Simulation summary

With r2SCAN+D3(BJ)-ATM, we obtain for a substitutional Mg impurity at the Sc site (Mg_Sc) (next to 6 Cl) in Sc7BCl12 (R-3, No. 148) (1 in every 14 substituted) a substitution energy E_sub of 0.17 eV.
With DFT-PBEsol, we obtain for Pd12Mo (Im-3, No. 204) (remark: without LO-TO splitting) an ω_max(Γ) of 231 cm-1.
With DFT-r2SCAN, we obtain for the (001) surface of OsGa2 (Fddd) (6.5 Å film) an average nearest-neighbor distance ⟨dNN⟩ of 2.583 Å, a distance between the top and bottom atomic planes of the slab of 4.558 Å and a minimum atomic pair distance r_min of 2.507 Å.
With r2SCAN+rVV10, we obtain for a (100) slab of orthorhombic FeCaO3 (10.5 Å thick film) a work function φ of 5.84 eV.
Calculations on a neutral Pd-on-Sr antisite (Pd_Sr) in InPdSr (P31m, No. 157) (supercell size: 27 atoms) with DFT-PBEsol yield an average DOS within approximately ±0.4 eV of the Fermi level of 0.505 states/eV per atom.
Calculations on Cr23C6 (Fm-3m) with MS-B86bl (remark: doubtful: it includes the strain energy of another functional's geometry) yield an enthalpy of formation of 0.06 eV per atom. Experiment gives it a formation enthalpy of -87.2 kcal/mol, or -0.13 eV/atom (298 K).
With DD-r2SCANH, we obtain for a neutral vacancy on the C sublattice (V_C) in AgNCO (P21/m, No. 11) (supercell size: 32 atoms) (remark: doubtful) a calculated widest DOS gap near the Fermi level EF of 2.931 eV.
With DFT-PBEsol, we obtain for the (100) surface of HfNi2B2 (I4/mmm) (5.1 Å film) a surface energy per unit area of 3.33 J m⁻².
With DFT-r2SCAN, we obtain for a substitutional Nb impurity at the Hf site (Nb_Hf) (site 1 of 3) in VHf3N4 (R-3m, No. 166) (5.56% Nb doping) an a of 3.161 Å, a c-axis lattice parameter of 60.46 Å, an average distance from the dopant site to its 6 nearest neighbors of 2.299 Å and a change in average atomic volume of -0.263 %.
With optB88-vdW, we obtain for a neutral vacancy on the Mg sublattice (V_Mg) in Zn3MgSSe3 (Cm, No. 8) (32-atom supercell, referenced to the pure elements) (remark: doubtful: it includes the strain energy of another functional's geometry) a formation energy E_f of 4.84 eV.
With N12-SX, we obtain for a (100) slab of Al3Ga2InP6 (C2, No. 5) (5.9 Å thick film) a calculated energy gap of 1.20 eV.
With HSE12, we obtain for Pd3Ni2CoTi6 (Cmmm, No. 65) (remark: doubtful: the cell and its end members may not have kept one structure) an excess enthalpy over a mechanical mixture of P4/mmm Ti2CoPd and P4/mmm Ti2NiPd of 8.667 meV atom⁻¹.
Calculations on a substitutional Cd impurity at the Cu site (Cd_Cu) (site 2 of 5) in Cu5Ag4Co3 (P3m1, No. 156) (20% Cd doping) with DFT-PBEsol (remark: doubtful) yield a net spin magnetisation per cell of 4.965 μ_B.
With DFT-PBEsol, we obtain for a (10-11) slab of NiIr4 (R-3m, No. 166) (7.0 Å thick film) an average DOS within approximately ±0.2 eV of the Fermi level of 1.462 states/eV per atom.
With DFT-r2SCAN, we obtain for GeSi7C2 (P1, No. 1) an a of 3.559 Å, a cell length b of 6.133 Å, a c-axis lattice parameter of 8.068 Å, a crystallographic density Dx of 3.028 g/cm3, an average nearest-neighbor distance ⟨dNN⟩ of 2.098 Å and an average distance between Ge and its 4 nearest neighbours of 2.170 Å.
Calculations on the (010) surface of RbNa5As2 (Immm) (8.9 Å film) with DFT-r2SCAN yield a conduction band minimum below the vacuum level of 2.12 eV.
With DFT-r2SCAN, we obtain for a neutral vacancy on the Ti sublattice (V_Ti) (site 1 of 3) in Nb2Ta2Ti3N7 (Cm, No. 8) (42-atom supercell, referenced to the pure elements) a formation energy E_f of 3.04 eV.
Calculations on a neutral vacancy on the Si sublattice (V_Si) (site 5 of 6) in Ni5Ir3Si8 (Cm, No. 8) (supercell size: 32 atoms) with TM yield an average DOS within approximately ±0.4 eV of the Fermi level of 0.294 states/eV per atom.
With r2SCAN+rVV10, we obtain for AlCoTi (I4mm, No. 107) an average DOS within approximately ±0.4 eV of the Fermi level of 0.882 states/eV per atom.
With r2SCAN+rVV10, we obtain for In substituting for Si in HfWSi (Pnma) (1 in 8) an average DOS within approximately ±0.4 eV of the Fermi level of 0.338 states/eV per atom.
Calculations on a neutral Li interstitial in MgBiO3 (R-3) (70-atom cell, from the pure elements) with DFT-PBEsol yield a formation energy E_f of -2.02 eV.
Calculations on a substitutional Ni impurity at the Pd site (Ni_Pd) (site 2 of 3) in Pd5Hf3 (P4/mmm, No. 123) (1 in every 20 substituted) with r2SCAN+rVV10 yield an average DOS within approximately ±0.4 eV of the Fermi level of 0.495 states/eV per atom.
Calculations on a (100)-oriented film of Co2CaSi2 (around 10 angstroms thick, outermost cobalt swapped out for palladium) with DFT-HSE06 yield a calculated energy gap of 0.00 eV.
With r2SCAN+D3(BJ)-ATM, we obtain for the (010) surface of Ag2CdSiSSe3 (Cm) (4.1 Å film) an ionization potential of 5.69 eV.